First-principles data

compound; symmetry; measured; functional; result
TmPtScO5; Cm, no. 8; -; r²SCAN; "density 8.55 g/cm3; formation energy with respect to competing phases 61 meV atom⁻¹"
thiospinel MnSc2S4; -; density = 3.03 g/cm³ (spinel, X-ray density, X-ray diffraction); r²SCAN; "density 3.04 g/cm3; formation energy with respect to competing phases -14 meV atom⁻¹; E_coh 5.20 eV/atom"
BaAs2O6; P4132, no. 213; -; r²SCAN; "density 5.37 g/cm3; formation energy with respect to competing phases 52 meV atom⁻¹; E_coh 4.59 eV/atom"
Mg5B4; P-6m2; -; r²SCAN; "density 2.22 g/cm3; formation energy with respect to competing phases 6 meV atom⁻¹; E_coh 3.82 eV/atom; total DOS at the Fermi energy 0.26 per eV per atom"
CaRuO5; P21/c, no. 14; -; r²SCAN; "density 3.78 g/cm3; formation energy with respect to competing phases 175 meV atom⁻¹; E_coh 4.62 eV/atom"
Ba3RuP3; P-1, no. 2; -; r²SCAN; "density 4.71 g/cm3; formation energy with respect to competing phases 64 meV atom⁻¹; E_coh 4.36 eV/atom; total DOS at the Fermi energy 0.29 per eV per atom"
FeInHf2O6; P21/c, no. 14; -; r2SCAN+U; "density 8.09 g/cm3; formation energy with respect to competing phases 76 meV atom⁻¹"
V3Fe3Sn4; P1; -; r²SCAN; "density 7.56 g/cm3; formation energy with respect to competing phases 93 meV atom⁻¹; E_coh 4.11 eV/atom; total DOS at the Fermi energy 0.54 per eV per atom"